With LDA, we obtain for a 2D sheet of HfVS4 a vacuum work function of 5.94 eV.